Simulation summary

Task: estimate the HSE06 on r2SCAN geometries result for an O atom (bonded to 3 In and 1 Zn; 3.19 Å from the defect) at interstitial H (charge -1; as a hydroxyl; nearest metals Zn at 2.4 Å, Zn at 2.4 Å, Zn at 2.4 Å, Zn at 2.9 Å and Zn at 3.0 Å) in amorphous InGaZnO4 (remark: such values missed their lab check; a learned potential made the glass; metals trap two of the electrons, and in HSE06 such forms are almost never as stable as charge +1; includes a lasting rearrangement of the glass; the sign means little, as η is near 1).
Answer: nuclear quadrupole coupling constant C_Q of ¹⁷O 2.95 MHz

Q: What does DFT (LDA) give for tetragonal HfO2:Ce (P42/nmc, Ce at 25% of cations) (zero external stress, random alloy modelled by one Hf24Ce8O64 SQS) (remark: the same calculation in r2SCAN+rVV10 missed its lab check; the tetragonal cell is distorted, and is tetragonal only on average)?
A: The relative energy with respect to the ferroelectric Pca2_1 phase is -0.5 meV per formula unit.

Task: estimate the r2SCAN on r2SCAN+rVV10 geometries result for a surface Al atom (bonded to F and 4 O, and to O of the adsorbate; 1.8 Å below the adsorbate-free surface's top heavy atom) beside intact adsorbed CoCp(CO)2 on F/a-Al2O3 at 7.2 F atoms nm⁻² (areal coverage of 0.90 per square nanometer) (remark: one small patch, and a learned potential made the glass; the surface is metastable, as it has a lower form; a bond of the surface opens).
Answer: ground-state QTAIM charge of Al 2.53 e and QTAIM charge of Al in the presence of the core hole, including the hole's charge 2.99 e

Task: estimate the r2SCAN-D4/SMD//B3LYP-D4 with no outer waters result for the aqueous conversion of [Ge(OH)2(H2O)] (trigonal pyramidal, singlet) to [Ge(OH)2(H2O)2] (seesaw, singlet) (water in the balanced reaction taken as liquid) (remark: not checked against measurements).
Answer: change in standard Gibbs free energy at 25 °C 15.8 kJ/mol